First-principles data

When the hafnium-lithium pair (Hf_Al–Li_Al) in AlN (aluminum nitride) (charge 0, spin 1/2, about C1 symmetry, nucleus: N with 4 Al at 1.88 to 1.90 Å, 2.91 Å from the atom with the most spin) is calculated with DD-PBE0 on HSE06 geometries, the isotropic ¹⁴N hfcc is 2.95 MHz, the ¹⁴N dipolar HFCC A_dip (A∥ = A_iso + 2A_dip) is 2.19 MHz and the Voronoi atomic spin population ρ is 0.037 electrons.

We ran HSE on a magnesium substitutional on boron in zinc-blende boron nitride (charge +1, spin 1, about C3v symmetry, nucleus: N with 4 B at 1.55 to 1.57 Å, 2.37 Å from the atom with the most spin, mean of 6 alike) (remark: probably depends on the cell's size) and found that its isotropic ¹⁴N hfcc is 1.82 MHz, its ¹⁴N dipolar HFCC A_dip (A∥ = A_iso + 2A_dip) is 1.81 MHz, its quadrupolar coupling constant C_Q for nitrogen-14 is 0.39 MHz, its quadrupole asymmetry parameter is 0.06, its Voronoi atomic spin population ρ is 0.058 electrons and its l = 0 projected spin population in the atom's PAW sphere is 0.002 electrons.

When the sulfur-vacancy pair (S_N–V_Ga) in GaN (gallium nitride) (charge 0, spin 1, about C1 symmetry, nucleus: N with 3 Ga at 1.93 to 1.94 Å, with the most spin, mean of 2 alike) is calculated with HSE, the isotropic ¹⁴N hfcc is 18.7 MHz, the ¹⁴N dipolar HFCC A_dip (A∥ = A_iso + 2A_dip) is 19.4 MHz, the quadrupolar coupling constant C_Q for nitrogen-14 is 4.18 MHz, the quadrupole asymmetry parameter is 0.04, the Voronoi atomic spin population ρ is 0.850 electrons and the l = 0 projected spin population in the atom's PAW sphere is 0.024 electrons.

When the aluminum-magnesium pair (Al_Si–Mg_Si) in β-silicon nitride (No. 176) (charge 0, spin 1/2, about C1 symmetry, nucleus: N with 2 Si at 1.73 Å and 1 Mg at 2.05 Å, with the most spin) is calculated with PBEsol on HSE06 geometries, the isotropic ¹⁴N hfcc is 8.35 MHz, the ¹⁴N dipolar HFCC A_dip (A∥ = A_iso + 2A_dip) is 17.3 MHz, the quadrupolar coupling constant C_Q for nitrogen-14 is 1.44 MHz and the Voronoi atomic spin population ρ is 0.371 electrons.